Computed values

Calculations on YB2C2 (I4/mcm) with PBEsol yield an average volume per atom of 10.0 A^3/atom.
Calculations on Sc3HfCu2 (P4/mmm, tetragonal) with HSE06 yield an average DOS within approximately ±0.4 eV of the Fermi level of 0.725 states/eV per atom.
Calculations on Rh2In3 (P-3m1, trigonal) with HISS (remark: without LO-TO splitting) yield a top zone-centre optical mode of 200 cm^-1.
Calculations on Sc2TeSe (P63/mmc) with PBEsol yield a lowest optical phonon frequency at Γ (imaginary shown as negative) of 81.50 cm^-1, a ρab (phonon-limited, 300 K) of 29.41 μΩ·cm, a phonon-induced electrical resistivity in the c direction at 300 K of 59.50 μΩ·cm, a dimensionless electron–phonon coupling λel-ph of 0.163 and an electron mean free path λ (300 K) of 11.77 nm.
With HSE06, we obtain for HfCu6Ga (P4/mmm) a calculated bandgap energy of 0.00 eV.
With PET-OMat-S (machine-learned potential), we obtain for Nb4Co3Ir5 (P2/m, monoclinic) an E_form of -0.29 eV per atom.
With r2SCAN, we obtain for InGaZnO4 (R3m, rhombohedral) a static dielectric constant κ of 10.6.
Calculations on BaAl2O4 (P6322, hexagonal) with DD-PBE0 yield a calculated minimum direct band gap of 7.435 eV. In experiments on BaAl2O4 (P63), the band gap is 5.8 eV (approximate).
With optB86b-vdW, we obtain for Ga4AlNAs4 (R3m) an average DOS within approximately ±0.2 eV of the Fermi level of 0.068 states/eV per atom.
Calculations on Pd2CoAu (P4/mmm, tetragonal) with optB86b-vdW yield a lowest optical phonon frequency at Γ (imaginary shown as negative) of 81.47 cm^-1.
Calculations on Ba2TiSnSe6 (Fm-3m, cubic) with MACE-MPA-0 (machine-learned potential) (remark: without LO-TO splitting) yield a top zone-centre optical mode of 208 cm^-1.
Calculations on LiFe2IO6 (R3, rhombohedral) with r2SCAN yield a maximum local spin moment of 3.900 μ_B.
With PBEsol, we obtain for WAs2 (C2/m, monoclinic) ((010) in-plane biaxial strain of -1.2%) (remark: without LO-TO splitting) a top zone-centre optical mode of 309 cm^-1.
With PBEsol, we obtain for Ba2NiLi (R3m, rhombohedral) (remark: without LO-TO splitting) a top zone-centre optical mode of 340 cm^-1.
Calculations on zincblende GaN (F-43m, cubic) ((110) in-plane biaxial strain of -2%) with rMS-RPBEl yield a strain energy per atom of 12.93 meV/atom and a half-trace of the in-plane stress tensor (compression negative) of -8.846 GPa.
Calculations on Na4AgI5 (Immm) with HSE06 yield a calculated minimum direct band gap of 3.597 eV.
With HISS, we obtain for MgCdSi2P4 (I-4, tetragonal) an average volume per atom of 20.8 A^3/atom.
With LDA, we obtain for Cs2PoBr5Cl (I4mm) (remark: doubtful: it includes the strain energy of another functional's geometry) a formation energy referenced to the Fm-3m phases of Cs2PoBr6 and Cs2PoCl6 of 3.500 meV/atom.
Calculations on KMg4Sb3 (R-3m, rhombohedral) with PET-MAD-S 1.6+D3(BJ) (machine-learned potential) yield a VRH shear modulus G of 21.59 GPa, a Hill-averaged Young's modulus of 52.89 GPa, a C11 of 67.46 GPa, a C12 of 25.68 GPa, a C13 of 14.48 GPa and a C33 of 50.25 GPa.
With PET-MAD-S 1.6 (machine-learned potential), we obtain for Sr3Ca5N4F4 (Cm) a bulk modulus B of 64 GPa.
Calculations on InGa2Al3As4Bi2 (Cm, monoclinic) with MACE-MPA-0 (machine-learned potential) yield an average volume per atom of 27.5 A^3/atom.
With GFN1-xTB (tight binding), we obtain for Nb (Fddd, orthorhombic) ((010) in-plane biaxial strain of +0.75%) (remark: doubtful: it relaxed to a cell whose proportions differ from the given one's by over 8%; without LO-TO splitting) a top zone-centre optical mode of 134 cm^-1.
Calculations on Y2Fe4SiGe3 (Amm2, orthorhombic) with GAM (remark: doubtful: it relaxed to a cell whose proportions differ from the given one's by over 8%) yield an E_form of -0.30 eV per atom.
Calculations on In4BAs5 (I-4) with r2SCAN yield a mh* (harmonic average over directions) of 0.089 m₀.
With r2SCAN, we obtain for Sn2Ge5C (Cmm2, orthorhombic) ((100) in-plane biaxial strain of +0.8%) an average volume per atom of 22.6 A^3/atom.
With HSE06, we obtain for CaNiLiGa (R3m, rhombohedral) an E_form of -0.29 eV per atom.
With MS0, we obtain for Hf2ZrAl6 (P6/mmm) an average volume per atom of 17.6 A^3/atom.
With PET-OMat-S+D3(BJ) (machine-learned potential), we obtain for HfSSe (P3m1) an average volume per atom of 22.9 A^3/atom.
With r2SCAN, we obtain for Ti2NiPd2 (Cm, monoclinic) (remark: doubtful: it relaxed to a cell whose proportions differ from the given one's by over 8%) a bulk modulus B of 171 GPa.
Calculations on AlGaSSe2 (R3m, rhombohedral) with optB88-vdW yield an E_form of -0.85 eV per atom.
With PET-OMAD-S (machine-learned potential), we obtain for BeZn3S4 (I-42m, tetragonal) an E_form of -0.89 eV per atom.
With HSE06, we obtain for FeNiCu2 (I-4m2, tetragonal) a lowest optical phonon frequency at Γ (imaginary shown as negative) of 167.6 cm^-1.